Simulation summary

According to rev-vdW-DF2, Cr substitutional at the S site of freestanding single-layer 2H-MoS2 (remark: such values missed their lab check) has a transition level above valence band (+1/0) of 0.21 eV, a transition level below conduction band (+1/0) of 1.52 eV, a transition level relative to the vacuum level (+1/0) of -5.95 eV, a transition level above valence band (0/-1) of 1.24 eV, a transition level below conduction band (0/-1) of 0.49 eV and a transition level relative to the vacuum level (0/-1) of -4.92 eV.
According to r2SCAN, Os on C's site in C [Fd-3m] (in its lowest form at each charge) (remark: one charge would lose its carrier to a band) has a transition level above valence band (+1/0) of -0.04 eV, a pressure coefficient of the transition level's height above the valence band (+1/0) of -1 meV/GPa and a pressure coefficient of the transition level's depth below the conduction band (+1/0) of 6 meV/GPa.
At the dielectric-dependent range-separated hybrid r²SCAN level, Nb on Hf's site beside a vacancy of S in free-standing monolayer 1T-HfS2 (remark: such values missed their lab check) shows a transition level above valence band (0/-1) of 2.83 eV, a transition level below conduction band (0/-1) of 0.22 eV and a transition level relative to the vacuum level (0/-1) of -4.66 eV.
At the dielectric-dependent range-separated hybrid r²SCAN level, (CO)_Se in free-standing monolayer 2H-WSe2 (remark: such values missed their lab check) shows a transition level above valence band (-1/-2) of 2.67 eV, a transition level below conduction band (-1/-2) of -0.09 eV and a transition level relative to the vacuum level (-1/-2) of -3.10 eV.
According to DD-r²SCAN, a vacancy of Be next to interstitial H in wurtzite BeO [P63mc] (in its lowest form at each charge) (remark: not checked against measurements) has a transition level above valence band (+1/0) of 2.05 eV, a pressure coefficient of the transition level's height above the valence band (+1/0) of -6 meV/GPa and a pressure coefficient of the transition level's depth below the conduction band (+1/0) of 57 meV/GPa.
At the r2SCAN level, interstitial W in 4H-SiC [P63mc] (net spin 0 μB at charge +2 and 1 μB at charge +1) (remark: this method missed its lab check) shows a transition level above valence band (+2/+1) of 0.87 eV and a transition level below conduction band (+2/+1) of 1.73 eV.
According to HSE06, substitutional Ta on the Al site in YAG (YAG) (Wyckoff 16a site, 6-fold coordinated by O, mean neighbour distance 1.92 Å) (remark: spin-orbit coupling matters here, and is left out; less sure for a partly filled d or f shell; the host's gap may be too narrow) has a transition level above valence band (+2/+1) of 4.63 eV, a transition level below conduction band (+2/+1) of 1.66 eV, a transition level above valence band (+1/0) of 5.54 eV, a transition level below conduction band (+1/0) of 0.76 eV, a transition level above valence band (0/-1) of 5.83 eV and a transition level below conduction band (0/-1) of 0.46 eV.
According to HSE06, substitutional Sb on the N site in β-silicon nitride (N site type: 3 × Si at mean 1.74 Å, spin polarization 1 μB at q = +3 and 0 μB at q = +2, metastable minimum used for q = +2) (remark: it has rearranged away from the named sites) has a transition level above valence band (+3/+2) of 0.52 eV and a transition level below conduction band (+3/+2) of 5.25 eV.
According to rev-vdW-DF2, a vacancy of Se in free-standing monolayer PdSe2 (pentagonal) (remark: such values missed their lab check) has a transition level above valence band (-1/-2) of 1.94 eV, a transition level below conduction band (-1/-2) of -0.55 eV and a transition level relative to the vacuum level (-1/-2) of -3.65 eV.
According to DD-r²SCAN, Cl at a substitutional site in silicon (net magnetization 0 μB (q = +1), 1 μB (q = 0)) (remark: the spin is unsure; may be a broken-symmetry spin state) has a transition level above valence band (+1/0) of 0.66 eV and a transition level below conduction band (+1/0) of 0.49 eV.
At the DD-RSH-CAM level, Se on O's site in MgO [Fm-3m] (remark: the host's gap may be too wide) shows a transition level above valence band (+1/0) of 2.15 eV and a transition level below conduction band (+1/0) of 6.37 eV.
According to G₀W₀@r²SCAN + r²SCAN relaxation energies, substitutional N on the O site in HZO [No. 4] (ordered alloy, 2a site coordinated by 2 Zr, 1 Hf and 1 O at an average distance of 2.21 Å) (remark: a charge may not be stable; the host's gap may be too narrow; not converged with the cell's size; not checked against measurements) has a transition level above valence band (+3/+2) of 1.70 eV, a transition level above valence band (+2/+1) of 1.57 eV and a transition level above valence band (+1/0) of 2.01 eV.
At the r²SCAN with HSE06 band edges level, H on O's site in alpha-quartz GeO2 [P3121] (remark: the host's gap may be too narrow; the carriers probably lie mostly on the host's atoms; this method missed its lab check) shows a transition level above valence band (+1/0) of 4.26 eV, a transition level below conduction band (+1/0) of 1.23 eV, a transition level above valence band (0/-1) of 4.53 eV and a transition level below conduction band (0/-1) of 0.96 eV.
According to HSE06, interstitial oxygen in amorphous indium gallium zinc oxide (In:Ga:Zn = 5:1:6) (site with a peroxide configuration at q = 0, O–Ga = 1.88 Å and O–Zn = 1.98 Å on one O, O–Zn = 1.98 and 2.01 Å on the other) (remark: a learned potential made the glass; not checked against measurements, and a related check on crystals missed; one site in one model; includes a lasting rearrangement of the glass) has a transition level above valence band (0/-2) of 1.42 eV.
According to HSE06, substitutional Li on the Ge site in zinc-blende GeSi (remark: may be too deep; a charge may not be stable) has a transition level above valence band (-2/-3) of 1.04 eV and a transition level below conduction band (-2/-3) of 0.05 eV.
According to rev-vdW-DF2, C on Se's site in free-standing monolayer SnSe (puckered) (remark: one charge is never the lowest in HSE06 (negative U); an unsure charge correction; such values missed their lab check) has a transition level above valence band (-1/-2) of 0.65 eV, a transition level below conduction band (-1/-2) of 0.37 eV and a transition level relative to the vacuum level (-1/-2) of -3.89 eV.
According to r²SCAN with HSE06 band edges + a hydrogenic model with r²SCAN's band mass, interstitial Cu in zinc-blende ZnSe [F-43m] (remark: a lower state may be missing; less sure for a partly filled d or f shell; the host's gap may be too narrow) has a transition level above valence band (+1/0) of 2.40 eV and a transition level below conduction band (+1/0) of 0.02 eV.
According to HSE06, a single-atom N adsorbate on the S face of unsupported Janus 2H MoSSe monolayer (remark: the same atoms are lower as another defect; such values missed their lab check) has a transition level above valence band (+1/0) of 0.75 eV, a transition level below conduction band (+1/0) of 1.35 eV, a transition level relative to the vacuum level (+1/0) of -5.32 eV, a transition level above valence band (0/-1) of 1.60 eV, a transition level below conduction band (0/-1) of 0.50 eV and a transition level relative to the vacuum level (0/-1) of -4.46 eV.
According to rev-vdW-DF2, Ir on Pt's site in free-standing monolayer 1T-PtS2 (remark: such values missed their lab check) has a transition level above valence band (+1/0) of -0.17 eV, a transition level below conduction band (+1/0) of 1.93 eV, a transition level relative to the vacuum level (+1/0) of -6.73 eV, a transition level above valence band (0/-1) of 0.82 eV, a transition level below conduction band (0/-1) of 0.94 eV and a transition level relative to the vacuum level (0/-1) of -5.75 eV.
According to HSE06, substitutional Te on the O site in alpha-quartz silica (net magnetization 1 μB (q = +1), 0 μB (q = 0)) has a transition level above valence band (+1/0) of 2.86 eV and a transition level below conduction band (+1/0) of 4.96 eV.
According to HSE06, an adatom of Cl on free-standing monolayer 1T-HfSe2 (remark: a shallow level, mostly set by the cell's size; depends on the cell's size; one charge is never the lowest in HSE06 (negative U); such values missed their lab check) has a transition level above valence band (0/-1) of 0.22 eV, a transition level below conduction band (0/-1) of 1.14 eV and a transition level relative to the vacuum level (0/-1) of -5.92 eV.
According to HSE06, N_O in low-density a-InGaZnO4 (5.53 g/cm³) (original O-site coordination: 1 Ga + 2 Zn at 1.85, 1.87 and 1.97 Å, respectively) (remark: a learned potential made the glass; not checked against measurements, and a related check on crystals missed; one site in one model) has a transition level above valence band (+1/-1) of 2.16 eV.
At the r2SCAN level, Tl interstitial in a-InGaZnO4 (energetically preferred site of each cell, arithmetic mean over cells) (remark: not checked against measurements; a learned potential made the glass; charge or spin leaves the guest in some cells; a charge between them is left out, as it didn't stay on the guest) shows a transition level above valence band (+3/+1) of 0.57 eV.
According to DD-RSH-CAM, the Al interstitial in bixbyite dysprosium oxide (remark: a lower state may be missing; a charge may not be stable; the host's gap may be too wide; this method missed its lab check; 4f levels left out) has a transition level above valence band (+2/+1) of 5.72 eV, a transition level below conduction band (+2/+1) of 1.01 eV, a transition level above valence band (+1/0) of 5.74 eV and a transition level below conduction band (+1/0) of 1.00 eV.